We ran rev-vdW-DF2 on Si(CH3)3(OC(CH3)(CHC(CH3)(O))) adsorbed on Cu(111) and found that its shortest O-Cu distance (adsorbate O, surface Cu) is 2.09 angstrom, its longest C-C bond length in the adsorbate is 1.50 angstrom, its d_max(C-O) within the adsorbate is 1.33 angstrom, its O–Si bond distance in the adsorbate is 1.71 angstrom and its d_max(Si-C) within the adsorbate is 1.87 angstrom.